ωB97M-V//ωB97X-D3(BJ) gives the gas-phase dissociation SnF4(OMe2)⁺ (in loosely held pieces) → SnF4⁺ + Me2O (remark: not checked against measurements) a D(0 K) of 4.56 eV.
ωB97M-V//ωB97X-D3(BJ) gives the gas-phase fragmentation of precursor ion RhCl(CO)⁺ to product ion RhCl⁺ and neutral CO (remark: not checked against measurements) a D(0 K) of 1.61 eV.
ωB97M-V//ωB97X-D3(BJ) gives the dissociation of SF6⁻ into SF5 and F⁻ in the gas phase (remark: not checked against measurements; unsure, as CCSD(T) disagrees; may be wrong, to judge by measurements) a D(0 K) of 2.48 eV.
ωB97M-V//ωB97X-D3(BJ) gives the gas-phase dissociation AlMe2(NHMe)⁺ → AlMe(NHMe) + CH3⁺ (remark: not checked against measurements) a D(0 K) of 5.22 eV.
ωB97M-V//ωB97X-D3(BJ) predicts that the dissociation of AsOBr2⁻ into AsBr2 and O⁻ in the gas phase (remark: not checked against measurements) has a D(0 K) of 6.02 eV.
ωB97M-V//ωB97X-D3(BJ) predicts that removal of one neutral fluorine atom from WF2Cl⁺ in vacuum to leave WFCl⁺ (remark: not checked against measurements; a ground state's spin is unsure) has a D(0 K) of 5.43 eV.
ωB97M-V//ωB97X-D3(BJ) predicts that the gas-phase fragmentation of MnO⁺ to O⁺ and neutral Mn (remark: not checked against measurements; spin-contaminated) has a D(0 K) of 8.80 eV.
ωB97M-V//ωB97X-D3(BJ) gives the gas-phase dissociation SiH2=NH⁻ → SiH2 + NH⁻ (parent molecule: silanimine) (remark: not checked against measurements) a D(0 K) of 4.63 eV.
ωB97M-V//ωB97X-D3(BJ) predicts that SiH2(OH2)⁺ → H⁺ + SiH(OH2) in the gas phase (remark: not checked against measurements) has a D(0 K) of 9.39 eV.
ωB97M-V//ωB97X-D3(BJ) predicts that removal of one neutral chlorine atom from B(CF3)Cl2⁺ in vacuum to leave B(CF3)Cl⁺ (remark: not checked against measurements) has a D(0 K) of 2.16 eV.
ωB97M-V//ωB97X-D3(BJ) predicts that the breakup of the free Ni(CO)(PF3)⁻ ion into separated Ni(CO) and PF3⁻ fragments (remark: not checked against measurements; the double hybrid and the other functionals disagree) has a D(0 K) of 2.53 eV.
ωB97M-V//ωB97X-D3(BJ) predicts that the gas-phase dissociation HfMeF⁺ → HfF + CH3⁺ (remark: not checked against measurements) has a D(0 K) of 5.65 eV.
ωB97M-V//ωB97X-D3(BJ) predicts that the dissociation of PFCl2⁻ into PCl2 and F⁻ in the gas phase (remark: not checked against measurements) has a D(0 K) of 2.78 eV.
ωB97M-V//ωB97X-D3(BJ) predicts that the gas-phase dissociation RhCp(CNMe)⁺ → Rh(CNMe)⁺ + Cp (CNMe: methyl isocyanide) (remark: not checked against measurements) has a D(0 K) of 3.48 eV.
ωB97M-V//ωB97X-D3(BJ) predicts that the gas-phase dissociation GaCl3(NCMe)⁻ (in loosely held pieces) → GaCl2(NCMe) + Cl⁻ (NCMe: acetonitrile) (remark: not checked against measurements) has a D(0 K) of 2.38 eV.
ωB97M-V//ωB97X-D3(BJ) gives loss of CF2⁺ from gaseous CF2CFCF2⁺ to leave neutral C2F3 (parent molecule: pentafluoroallyl radical) (remark: not checked against measurements) a D(0 K) of 6.93 eV.